| Compound | Space group | Method | Result |
|---|---|---|---|
| Co4Si | P-1 | DFT-r2SCAN | product of resistivity and electron mean free path along the least favourable axis 14.7 ×10⁻¹⁶ Ω m²; transport spin polarization 87 % |
| FeMgPt2 | No. 123 | DFT-r2SCAN | product of resistivity and electron mean free path along the least favourable axis 38.5 ×10⁻¹⁶ Ω m² |
| BS3Te4Y8 | No. 166 | r2SCAN+rVV10 | product of resistivity and electron mean free path along the least favourable axis 84.0 ×10⁻¹⁶ Ω m² |
| CrRh2 | No. 63 | DFT-r2SCAN | product of resistivity and electron mean free path along the least favourable axis 20.7 ×10⁻¹⁶ Ω m² |
| Zr2CuGe | P21/m | DFT-r2SCAN | product of resistivity and electron mean free path along the least favourable axis 29.9 ×10⁻¹⁶ Ω m²; transport spin polarization 15 % |
| MnPdPt2 | I4/mmm | DFT-r2SCAN | product of resistivity and electron mean free path along the least favourable axis 14.0 ×10⁻¹⁶ Ω m² |
| Ni2PdGa2 | P4/mbm | DFT-r2SCAN | product of resistivity and electron mean free path along the least favourable axis 13.6 ×10⁻¹⁶ Ω m² |
| Rh3Ta2Zn | No. 164 | DFT-r2SCAN | product of resistivity and electron mean free path along the least favourable axis 21.3 ×10⁻¹⁶ Ω m² |
| Co4Ga5Ti | No. 123 | DFT-r2SCAN | product of resistivity and electron mean free path along the least favourable axis 19.5 ×10⁻¹⁶ Ω m² |
| C2TcU | No. 62 | DFT-r2SCAN | product of resistivity and electron mean free path along the least favourable axis 31.6 ×10⁻¹⁶ Ω m²; transport spin polarization 11 % |
| YPd2AgGa2 | P-3m1 | DFT-r2SCAN | product of resistivity and electron mean free path along the least favourable axis 14.3 ×10⁻¹⁶ Ω m² |
| Ir2Ti3Zn | No. 123 | DFT-r2SCAN | product of resistivity and electron mean free path along the least favourable axis 19.6 ×10⁻¹⁶ Ω m² |
| In2La5Sn2 | No. 64 | DFT-r2SCAN | product of resistivity and electron mean free path along the least favourable axis 47.7 ×10⁻¹⁶ Ω m²; transport spin polarization 11 % |
| Co2Pt8V | No. 12 | DFT-r2SCAN | product of resistivity and electron mean free path along the least favourable axis 15.1 ×10⁻¹⁶ Ω m²; transport spin polarization -11 % |
| Ag2In3La | No. 12 | DFT-r2SCAN | product of resistivity and electron mean free path along the least favourable axis 38.7 ×10⁻¹⁶ Ω m² |
| CaRhSr3 | No. 46 | DFT-r2SCAN | product of resistivity and electron mean free path along the least favourable axis 37.8 ×10⁻¹⁶ Ω m² |
| NbMoGaC | P-3m1 | DFT-r2SCAN | product of resistivity and electron mean free path along the least favourable axis 67.7 ×10⁻¹⁶ Ω m² |
| ZrTi4Mn5 | P4/mmm | DFT-r2SCAN | product of resistivity and electron mean free path along the least favourable axis 68.8 ×10⁻¹⁶ Ω m²; transport spin polarization -34 % |
| GaGeSr | No. 44 | DFT-r2SCAN | product of resistivity and electron mean free path along the least favourable axis 40.3 ×10⁻¹⁶ Ω m² |
| EuTl3 | No. 194 | DFT-r2SCAN | product of resistivity and electron mean free path along the least favourable axis 19.1 ×10⁻¹⁶ Ω m² |
| ordered ZrAs0.75P0.25 | No. 164 | DFT-r2SCAN | product of resistivity and electron mean free path along the least favourable axis 47.5 ×10⁻¹⁶ Ω m² |
| BaIr2Mg2 | No. 139 | DFT-r2SCAN | product of resistivity and electron mean free path along the least favourable axis 190 ×10⁻¹⁶ Ω m² |
| NbV2In | P4/mmm | DFT-r2SCAN | product of resistivity and electron mean free path along the least favourable axis 61.0 ×10⁻¹⁶ Ω m² |
| AuCa8Pd2 | No. 8 | DFT-r2SCAN | product of resistivity and electron mean free path along the least favourable axis 29.3 ×10⁻¹⁶ Ω m² |